First-principles data

Ir3Se2Te4 (C2/m) / DFT (PBEsol) / V/N: 22.0 A^3/atom
BiSnO2Br (Fmm2) / hybrid DFT (HSE06) / V/N: 19.9 A^3/atom
Ba4HfSn3O12 (R-3m) / DFT (r2SCAN) / V/N: 15.2 A^3/atom
TlCuF3 (I4/mcm) / DFT (PBEsol) / V/N: 14.0 A^3/atom
CaMgS2O8 (P-3m1) / MACE-MPA-0+D3(BJ) (machine-learned potential) / V/N: 12.5 A^3/atom
V3Zn2N (P4132) / DFT (r2SCAN) / V/N: 11.6 A^3/atom
AgPt3AlGa (Pmc21) / DFT (PBEsol) / V/N: 14.9 A^3/atom
FePb (P6/mmm) / PET-OMat-S (machine-learned potential) / V/N: 20.2 A^3/atom
Ag8As (I4/mmm) / DFT (r2SCAN) / V/N: 17.5 A^3/atom
BaCa3Rh8In4 (R-3m) / SevenNet-l3i5 (machine-learned potential) / V/N: 22.8 A^3/atom
Ca2MgTeS2 (Immm) / hybrid DFT (HSE06) / V/N: 24.1 A^3/atom
Sc3RhNi2Si2Ge (Pm) / DFT (r2SCAN) / V/N: 15.3 A^3/atom
Y2ScN3 (P-3m1) / DFT (PBEsol) / V/N: 13.2 A^3/atom
Ga2Se5 (I4/m) / DFT (PBEsol) / V/N: 23.8 A^3/atom
TiZr8 (P6/mmm) / hybrid DFT (HSE06) / V/N: 22.3 A^3/atom
CdHg2STe2 (Imm2) / DFT (PBEsol) / V/N: 31.1 A^3/atom
Ir2PtNiSi4 (Amm2) / PET-OMat-S (machine-learned potential) / V/N: 13.5 A^3/atom
Y6Al2C (Fm-3m) / DFT (r2SCAN) / V/N: 25.4 A^3/atom
LuHf2In5 (Cmmm) / DFT (PBEsol) / V/N: 21.9 A^3/atom
Li2Ba2BiSb (Imma) / DFT (PBEsol) / V/N: 30.6 A^3/atom
NaLi2AgI4 (Aem2) / DFT (r2SCAN) / V/N: 36.1 A^3/atom
YCu2O4 (I41/a) / DFT (PBEsol) / V/N: 10.7 A^3/atom
Mg3Sc4Al (P4/mmm) / DFT (PBEsol) / V/N: 21.6 A^3/atom
Fe8Au (C2/m) / MACE-MPA-0 (machine-learned potential) / V/N: 12.7 A^3/atom
Si3Ge2Sn (Cm) / PET-OMat-S (machine-learned potential) / V/N: 23.7 A^3/atom
YAgSSe (R-3m) / DFT (LDA) / V/N: 21.7 A^3/atom
TiV3Mo8 (P-4m2) / DFT (r2SCAN) / V/N: 16.4 A^3/atom
Ag5Te2Se (C2/c) / DFT (PBEsol) / V/N: 24.6 A^3/atom
HfTi2C2N (I4mm) / DFT (r2SCAN) / V/N: 10.8 A^3/atom
LaFI2 (P63/mmc) / SevenNet-0+D3(BJ) (machine-learned potential) / V/N: 30.7 A^3/atom
SrCa2Zn9 (R-3m) / DFT (LDA) / V/N: 17.5 A^3/atom
La3Pd2Au3 (Cmcm) / DFT (PBEsol) / V/N: 23.1 A^3/atom